DFT results

- monoclinic Zn₆Cd₄TeS₃Se₆ (Pm, no. 6): N12 mixing energy relative to Cd₂Zn₃S₂Se₃ and Cd₂Zn₃Te₂Se₃ in the R3m structure -6.634 meV/atom